Task: estimate the r²SCAN result for orthorhombic Ba1 Er1 Li1 S3 (Cmcm).
Answer: a-axis electron effective mass 0.31 m0, electron mass parallel to the b-axis 0.59 m0 and electron mass parallel to the c-axis 0.81 m0

Q: What does r²SCAN give for tetragonal Mo1 Na1 O8 Pu1 S1 (I4̄)?
A: The effective mass of electrons in the (001) plane is 4.2 m0 and the electron mass parallel to the c-axis is 3.4 m0.

Task: estimate the r²SCAN result for Bi4O4Se3 (Amm2).
Answer: electron mass parallel to the b-axis 0.19 m0, electron mass parallel to the c-axis 1.5 m0 and a-axis electron effective mass 1.6 m0

Q: What does r²SCAN give for tetragonal Co1 Na5 O2 Te1 (P4/mmm)?
A: The effective mass of electrons in the (001) plane is 0.66 m0 and the electron mass parallel to the c-axis is 1.1 m0.

Q: What does r²SCAN give for tetragonal Cu₂CmO₄ (I4₁/a)?
A: The effective mass of electrons in the (001) plane is 1.6 m0 and the electron mass parallel to the c-axis is 1.0 m0.

Task: estimate the r²SCAN result for TlCuZrSe2S (Cmcm).
Answer: a-axis electron effective mass 0.27 m0, electron mass parallel to the c-axis 1.8 m0 and electron mass parallel to the b-axis 2.1 m0

Task: estimate the r²SCAN result for orthorhombic Bi1 Mn1 S5 Sr2 (Cmc2₁).
Answer: electron mass parallel to the c-axis 1.4 m0, a-axis electron effective mass 1.9 m0 and electron mass parallel to the b-axis 7.1 m0

Task: estimate the r²SCAN+rVV10 result for triclinic C₂₄H₁₄O₄ (P1̄).
Answer: electron effective mass me* at 6° to [110] 1.9 m0, electron effective mass me* at 2° to [11̄0] 8.5 m0 and electron effective mass me* at 2° from the (001) normal 12 m0